Simulation summary

## Ru4Ir (Cm, no. 8), +1.5% uniaxial deformation along [010]
PBEsol results
lattice constant a: 9.698 Å
lattice constant b: 2.740 Å
lattice parameter c: 10.24 Å
crystallographic density Dx: 14.60 g/cm3
average nearest-neighbour interatomic distance: 2.624 Å
shortest center-to-vertex distance in the Ir coordination polyhedron: 2.622 Å

## Sn2TaNb3Ge4Sb2 (I4mm), on the lattice of Bi2TaNb3Ge4Sb2
PBEsol results
electronic density of states near the Fermi level (within about 0.4 eV): 0.350 states/eV per atom

## Ti2TaNi2PdGe3 (Amm2, no. 38), +0.75% (001) biaxial strain
vdW-DF results
energy difference ΔE with respect to the unstrained lattice: 1.540 meV per atom
⟨σ∥⟩ (tension positive): 1.987 GPa

## silver aluminium telluride (R3m, no. 160)
PBE results
formation energy from the elements: -0.25 eV/atom

## CoFe (Pm-3m, no. 221)
PBE results
remark: doubtful
electronic density of states near the Fermi level (within about 0.2 eV): 3.313 states/eV per atom
average vF: 1.634 10⁵ m/s

## w-boron nitride, +3% (0001) biaxial strain
GFN1-xTB (tight binding) results
energy difference ΔE with respect to the unstrained lattice: 32.71 meV per atom
⟨σ∥⟩ (tension positive): 27.74 GPa

## hafnium zirconate (P-4m2, no. 115), +1.6% (001) biaxial strain
LDA results
out-of-plane strain ε⊥ for the (001) orientation: -0.647 %

## K2TaNbO6 (Fm-3m, no. 225)
r2SCAN+D3(BJ)-ATM results
remark: without LO-TO splitting
maximum zone-center phonon frequency (no LO-TO splitting): 919 1/cm

## YMn3V3Ge6 (P6mm, no. 183)
AM05 results
electronic density of states near the Fermi level (within about 0.4 eV): 0.613 states/eV per atom
spin polarisation of the electronic states near the Fermi level: 20.02 %
maximum site-projected spin moment: 1.983 μ_B

## ZrTi3N4 (R-3m, no. 166)
PBE results
atomic volume: 10.2 Å3/atom

## VTaNbC3 (C2/m, no. 12), C2/m ordering, 56% unlike pairs
AM05 results
remark: doubtful: it includes the strain energy of another functional's geometry
energy per atom referenced to the C2/m-ordered phase with 67% unlike pairs: -0.115 meV per atom

## HfNiGeSi (Pmn2_1, no. 31)
PBE results
remark: doubtful: it includes the strain energy of another functional's geometry
formation energy from the elements: -0.40 eV/atom